Computed values

Within HSE06, a Ga-on-Si substitution (6-fold site) in ZrNi6Si4 (P-6m2) (1-in-12 replacement) is found to have a density of states within about 0.4 eV of the Fermi level of 0.353 states/eV per atom. GeBiSbTe4 (Cm) was studied in PET-MAD-S 1.6 (machine-learned potential) (remark: doubtful: it includes the strain energy of another functional's geometry), where its energy of formation equals -0.15 eV per atom. A neutral Ga monovacancy (next to 2 Ga) in La3Ga3Ge (Imm2) (calculated in a cell of 35 atoms) was studied in HSE06, where its density of states within about 0.4 eV of the Fermi level equals 0.639 states/eV per atom. RhAuGa3(110) surface (C2/m) (slab thickness = 4.4 Å) was studied in optB88-vdW, where its density of states within about 0.2 eV of the Fermi level equals 0.395 states/eV per atom.